| Compound | Space group | Method | Remark | Highest Γ-point phonon frequency [cm⁻¹] |
|---|---|---|---|---|
| As$_{2}$In$_{3}$P | C2, No. 5 | DFT (LDA) | without LO-TO splitting | 324 |